Computed values

Within r2SCAN, ZnCd4S4Se (P1) is found to have an E_f of -0.8 eV/atom.